Computed values

Q: What does r2SCAN give for Ag substituting for Bi in rhombohedral Bi [R-3m] (1 in 32) (remark: doubtful)?
A: The energy of substitution is 1.34 eV.

Task: estimate the HSE03+SOC result for the (110) surface of tetragonal La₃ZnIn₂ [P4/mmm] (5.3 Å thick film) (remark: doubtful: it includes the strain energy of another functional's geometry).
Answer: surface energy 0.81 J/m²

Q: What does HSE06 give for the (110) surface of PdNiZnIn [F-43m] (10.9 Å film)?
A: The calculated bandgap is 0.00 eV.

Task: estimate the PBEsol result for a Pb_{Co} center in orthorhombic CuCoGaO₄ [Imma] (1 out of 4) (remark: not the ground state; doubtful: the cell isn't fully relaxed).
Answer: energy of substitution 0.27 eV

Task: estimate the HISS+SOC result for a (010) film of CaInBr3 (about 14 Å thick).
Answer: calculated E_g^dir 3.922 eV

Q: What does HSE06 give for the (100) surface of monoclinic Au₃Sn₂Bi [P2₁/m] (14.4 Å thick film) (remark: doubtful)?
A: The density of electronic states g(E) within roughly 0.2 eV on either side of the Fermi level is 0.373 states/eV per atom.

Q: What does PBE0 give for Sn2BiSbSe4S [Cm] (remark: doubtful: it includes the strain energy of another functional's geometry)?
A: The alloy formation enthalpy from the Cm parent compounds Sn₂BiSbSe₅ and Sn₂BiSbS₅ is 14.42 meV/atom.

Task: estimate the LDA result for a Pt_{Fe}× center in cubic HfFe₄Pt [F-43m] (relative to the pure elements, supercell of 24 atoms) (remark: doubtful: it includes the strain energy of another functional's geometry).
Answer: formation energy -0.94 eV

Q: What does HSE06 give for the (100) surface of tetragonal Mg₅STe₄ [I-4m2] (9.0 Å thick film) (remark: doubtful: the cells may differ in a second way, such as a distortion that only some of them made, so their differences needn't come from the stated change)?
A: The E_vac − E_CBM is 3.06 eV.

Q: What does DD-r2SCANH give for a Mg_{Au}× center in monoclinic MgAu₂O₄ [C2/c] (supercell size: 28 atoms)?
A: The calculated largest gap near E_F is 2.723 eV and the calculated energy gap between occupied and unoccupied states is 0.000 eV.

Q: What does HSE06 give for a Hᵢ× center in tetragonal Nb₂IrRh [P4/mmm] (supercell size: 32 atoms)?
A: The density of electronic states g(E) within roughly 0.4 eV on either side of the Fermi level is 0.637 states/eV per atom.

Q: What does PET-MAD-S 1.6 (machine-learned potential) give for the (0001) surface of hexagonal CsMo₃S₃ [P6₃/m] (6.6 Å thick film)?
A: The surface energy is 0.96 J/m².